{"formula": "magnesium aluminate spinel", "case": "uniaxial strain ε = +1% along [110]", "xc": "r²SCAN", "ε(0)": 8.0, "measured": "unstrained MgAl2O4 (spinel, Fd-3m): static permittivity 8.18"}